At the RPBE level, O substituting for S in LiScS2 (space group R-3m) (1 in 26) (remark: doubtful: it includes the strain energy of another functional's geometry) shows a substitution energy of -2.00 eV.

According to SevenNet-l3i5 (machine-learned potential), N substituting for O (site 4 of 8) in HfZrTi2O8 (space group Pmm2) (1 in 16) has a substitution energy of 5.40 eV.

According to r2SCAN+D3(BJ), the Nb<sub>W</sub> defect in 2H-tungsten disulfide (space group P6<sub>3</sub>/mmc) (1 in 8) has a substitution energy of -0.87 eV.

According to DFT (PBEsol), Al substituting for Si in Pd2SiGe (space group Pmc21) (1 in 8) has a substitution energy of -0.57 eV.

According to DFT (PBEsol), the Si<sub>Ga</sub> defect in Ga<sub>2</sub>Al<sub>5</sub>As<sub>7</sub> (space group P1) (1 in 4) (remark: doubtful) has a substitution energy of 1.41 eV.

At the DFT (r2SCAN) level, the Sn<sub>Si</sub> defect (next to 1 Co and 3 Ni) in CoNi<sub>3</sub>Si<sub>8</sub> (space group Pmmm) (1 in 16) (remark: doubtful: it includes the strain energy of another functional's geometry) shows a substitution energy of 1.58 eV.

At the rev-vdW-DF2 level, vanadium incorporated on the Pb sublattice in TiPbS<sub>2</sub>Se<sub>2</sub> (space group P3m1) (1 in 4) shows a substitution energy of -3.00 eV.

According to vdW-DF-cx, the Ag<sub>Cu</sub> defect in CuCd<sub>2</sub>GaS<sub>4</sub> (space group I-42m) (1 in 5) (remark: doubtful: it includes the strain energy of another functional's geometry) has a substitution energy of 0.20 eV.

At the DFT (LDA) level, the Sb<sub>Ge</sub> defect (site 2 of 2) in Ge<sub>3</sub>Si<sub>3</sub>N<sub>8</sub> (space group C2) (1 in 6) shows a substitution energy of 3.91 eV.

At the DFT (PBE) level, Bi substituting for Si (site 4 of 4) in TiSiC2 (space group P3m1) (1 in 12) shows a substitution energy of 3.63 eV.

At the DFT (LDA) level, the I<sub>S</sub> defect (site 1 of 4) in Mo<sub>3</sub>S<sub>4</sub>SeTe (space group Cm) (1 in 20) (remark: doubtful: it includes the strain energy of another functional's geometry) shows a substitution energy of 2.13 eV.

According to DFT (PBEsol), the Al<sub>Si</sub> defect in Ge<sub>3</sub>Si (space group P-6m2) (1 in 8) has a substitution energy of 0.33 eV.

According to r2SCAN+rVV10, Al substituting for Sn in Fe3Sn (space group P63/mmc) (1 in 6) (remark: doubtful: it includes the strain energy of another functional's geometry) has a substitution energy of -0.53 eV.

According to r2SCAN+rVV10, B substituting for N (next to 6 Zr) in Hf2Zr2CN3 (space group R3m) (1 in 12) (remark: doubtful: it includes the strain energy of another functional's geometry) has a substitution energy of 2.62 eV.

At the rev-vdW-DF2 level, the Bi<sub>Te</sub> defect in PtSTe (space group P-3m1) (1 in 8) shows a substitution energy of 0.22 eV.

According to PET-OMat-S (machine-learned potential), Te substituting for Se in a sheet of GeSe (1 in 18) has a substitution energy of 0.37 eV.

At the DFT (PBEsol) level, the O<sub>N</sub> defect (next to 1 Ge and 3 Zn) in zinc germanium nitride (space group P3m1) (1 in 18) (remark: doubtful: it includes the strain energy of another functional's geometry) shows a substitution energy of -2.47 eV.

At the SevenNet-0 (machine-learned potential) level, Hg substituting for In in CdInAlO4 (space group R3m) (under +1.5% of biaxial strain in the (0001) plane (on the ordered crystal's own axes), 1 in 4) shows a substitution energy of 4.03 eV.

According to SCAN, the Se<sub>P</sub> defect in Al<sub>4</sub>P<sub>2</sub>AsSb (space group P-42m) (1 in 8) (remark: doubtful: it includes the strain energy of another functional's geometry) has a substitution energy of 0.50 eV.

At the PET-OMat-S (machine-learned potential) level, the Ir<sub>Co</sub> defect in CoNiSi<sub>2</sub> (space group Pmmm) (under -3.6% of biaxial strain in the (100) plane, 1 in 8) shows a substitution energy of 0.46 eV.

At the SevenNet-0+D3(BJ) (machine-learned potential) level, the Sn<sub>Ga</sub> defect (site 4 of 4) in Ga<sub>4</sub>PAs<sub>3</sub> (space group R3m) (under -0.5% of biaxial strain in the (0001) plane ({111} on the underlying cubic axes), 1 in 16) shows a substitution energy of 0.67 eV.

At the AM05 level, the Ga<sub>Si</sub> defect in TaSiAs (space group P4/nmm) (1 in 8) (remark: doubtful: it includes the strain energy of another functional's geometry) shows a substitution energy of 0.53 eV.

At the PBEsol+D3(BJ) level, the S<sub>As</sub> defect in Al<sub>2</sub>AsSb (space group P-4m2) (1 in 8) (remark: doubtful: it includes the strain energy of another functional's geometry) shows a substitution energy of -0.10 eV.

At the DFT (PBE) level, the Pb<sub>Ta</sub> defect in tantalum phosphide (space group P-6m2) (1 in 18) shows a substitution energy of 5.75 eV.

At the DFT (PBE) level, Fe substituting for Li in LiTi2O4 (space group I41/amd) (1 in 4) shows a substitution energy of 3.76 eV.

At the BLYP level, Ga substituting for Si (site 1 of 2) in SnSi4Ge5 (space group I-4m2) (1 in 12) (remark: doubtful: it includes the strain energy of another functional's geometry) shows a substitution energy of -0.15 eV.

At the DFT (r2SCAN) level, the Rb<sub>Ba</sub> defect in C15 Laves phase BaRh<sub>2</sub> (1 in 8) shows a substitution energy of 2.38 eV.

According to DFT (LDA), the S<sub>N</sub> defect (site 2 of 2) in Hf<sub>5</sub>C<sub>2</sub>N<sub>3</sub> (space group C2/m) (1 in 9) (remark: doubtful: it includes the strain energy of another functional's geometry) has a substitution energy of 2.57 eV.

According to DFT (PBE), the Sn<sub>Cr</sub> defect in CuAlCr<sub>4</sub>S<sub>8</sub> (space group I-4m2) (1 in 8) has a substitution energy of 1.36 eV.

According to PET-OMat-S (machine-learned potential), P substituting for Si (next to 4 Si) in Si3C (space group P-4m2) (under +1.2% of biaxial strain in the (001) plane, 1 in 24) has a substitution energy of -0.78 eV.

At the DFT (LDA) level, the Ga<sub>Mn</sub> defect in H<sub>4</sub>FeMnO<sub>4</sub> (space group P2/m) (1 in 4) (remark: not the ground state; doubtful: it includes the strain energy of another functional's geometry) shows a substitution energy of -0.55 eV.

At the PET-OMat-S (machine-learned potential) level, the point defect Bi_{Si} in MgSiTe3 (space group R3m) (1/7 substitution) (remark: doubtful: it includes the strain energy of another functional's geometry) shows a substitution energy of -0.15 eV.